Calculated properties

RPBE run on Ni12Cu2Al13Ge2(0001) slab in No. 164, slab: large finished: Cl adsorption energy (RPBE) = 0.12 eV
RPBE run on Ir36Zn36B(0001) slab in No. 156, slab: large finished: Cl adsorption energy (RPBE) = -1.21 eV, RPBE-calculated adsorption energy E_ads for OH = -1.31 eV, DFT-RPBE adsorption energy of atomic chlorine minus that of OH = 0.10 eV